Computed values

Calculations on a sheet of TiS2 [P-3m1] (3 layers) with PBE+D3(BJ) (remark: doubtful) yield a density of states within about 0.2 eV of the Fermi level of 0.148 states/eV per atom.